First-principles data

When the (0001) Co<sub>3</sub>Fe<sub>2</sub> surface [R-3m] (4.0 Å thick layer) is calculated with WC, the D(E) averaged from about 0.2 eV below to about 0.2 eV above E<sub>F</sub> is 1.068 states/eV per atom, the spin polarisation near the Fermi level is -75.60 % and the maximum atom-resolved spin moment is 2.650 μ_B.